Computed values

When monoclinic PbSn3O8 (Pm) (biaxially strained by +1% in the (001) plane) is calculated with PBEsol, the median energy of the optical transitions is 6.571 eV, the energy relative to the unstrained cell is 1.386 meV/atom and the mean in-plane stress, positive in tension is 1.952 GPa.

When chalcopyrite CuBSe2 (biaxially strained by +1% in the (100) plane) is calculated with r2SCAN, the median energy of the optical transitions is 4.987 eV, the energy relative to the unstrained cell is 1.526 meV/atom and the mean in-plane stress, positive in tension is 1.478 GPa.

We ran r2SCAN on akimotoite (magnesium metasilicate) (biaxially strained by +1.5% in the (11-20) plane) and found that its median energy of the optical transitions is 14.08 eV, its energy relative to the unstrained cell is 4.856 meV/atom and its mean in-plane stress, positive in tension is 6.204 GPa.

We ran HSE06+BSE on rhombohedral HfBi2SrO6 (R3) and found that its median energy of the optical transitions is 6.045 eV.

When Bi3GaS3Te3 (Pm) is calculated with MGGAC, the median energy of the optical transitions is 3.628 eV.

When CaHfN2 (P4/nmm) is calculated with PBEsol, the median energy of the optical transitions is 5.422 eV.

When monoclinic GaPbF5 (C2/c) is calculated with r2SCAN, the median energy of the optical transitions is 9.693 eV.

When orthorhombic LaSeO (Cmce) (lattice fixed to that of LaSO) is calculated with GW (G₀W₀@HSE06), the median energy of the optical transitions is 7.433 eV.